When an O vacancy near the interface of amorphous Al2O3 on bixbyite In2O3(001) (0.0 Å into the bixbyite In2O3 from interface 1, at a site bonded to 1 Al + 2 In) is calculated with TASK (remark: one site in one model; shallow levels aren't counted), the net charge of the most stable defect state at EF − EV = 0 in bixbyite In2O3 is 2 e and the stable charge state with the Fermi level at the conduction band minimum of bixbyite In2O3 is 0.00 e.